Calculated properties

DD-PBE0 on HSE06 geometries run on C (Fd-3m, No. 227), substitutional Cd, charge 0, spin 1, about C3v symmetry, nucleus: Cd with 12 C at 1.89 to 2.57 Å, part of the defect, 1.92 Å from the atom with the most spin (remark: the isotropic part lacks core polarization) finished: A_iso(¹¹¹Cd) = 335 MHz, b(¹¹¹Cd) [A∥ = a + 2b] = 81.6 MHz
r2SCAN on HSE06 geometries run on ZB InP, Cd–Cd defect pair (Cd_In–Cd_In), charge -1, spin 1/2, about C2v symmetry, nucleus: Cd with 4 P at 2.54 to 2.60 Å, part of the defect, 2.6 Å from the atom with the most spin, mean of 2 alike (remark: probably depends on the cell's size; the isotropic part lacks core polarization) finished: A_iso(¹¹¹Cd) = 97.2 MHz, b(¹¹¹Cd) [A∥ = a + 2b] = -15.6 MHz
HSE06 run on wurtzite AlN, Cd substituting for Al, charge +1, spin 1, about C1 symmetry, nucleus: Cd with 4 N at 2.08 to 2.23 Å, part of the defect, 2.2 Å from the atom with the most spin (remark: the isotropic part lacks core polarization) finished: A_iso(¹¹¹Cd) = 523 MHz, b(¹¹¹Cd) [A∥ = a + 2b] = 26.0 MHz
PBEsol on HSE06 geometries run on monoclinic HfO2 (P21/c, No. 14), Cd substituting for Hf, charge -1, spin 1/2, about C1 symmetry, nucleus: Cd with 7 O at 2.15 to 2.46 Å, part of the defect, 2.46 Å from the atom with the most spin (remark: this charge is never the stable one; the isotropic part lacks core polarization) finished: A_iso(¹¹¹Cd) = 98.5 MHz, b(¹¹¹Cd) [A∥ = a + 2b] = -15.1 MHz